hydroxylated monoclinic HfO2(-111), with 2.3 terminal OH and 2.3 bridging OH per nm², surface Hf atom (bonded to 7 O; 1.6 Å below the adsorbate-free surface's top heavy atom) beside intact adsorbed GeCl4, coverage 0.76 per nm² by PBEsol ΔSCF on r2SCAN+rVV10 geometries (remark: its lab check passed, but had no case like this; at best metastable, as a reacted form is lower; less sure for a transition metal in a compound) -> Hf 4f7/2 CLS relative to the substrate component 0.23 eV